DFT results

compound  symmetry  system  functional  remark  eQV_zz/h (⁶⁷Zn) [MHz]  Voronoi spin population of the atom [electrons]
zinc oxide  -  copper incorporated on the zinc sublattice paired with an oxygen vacancy, charge 0, spin 1/2, about Cs symmetry, nucleus: Zn with 4 O at 1.96 to 2.00 Å, 3.22 Å from the atom with the most spin, mean of 2 alike  PBEsol on HSE06 geometries  this charge is never the stable one; not a gapped ground state in this method  -4.17  0.003
IGZO  P2/m, no. 10  nitrogen incorporated on the oxygen sublattice paired with an indium vacancy, Ga and Zn ordered in rows, charge -1, spin 1/2, on the In site with 6 O at a mean 2.19 Å and the O site with 1 Ga and 3 In at a mean 2.15 Å, about C1 symmetry, nucleus: Zn with 4 O at 1.93 to 2.10 Å, 2.92 Å from the atom with the most spin  PBEsol on HSE06 geometries  this charge is never the stable one  19.9  0.003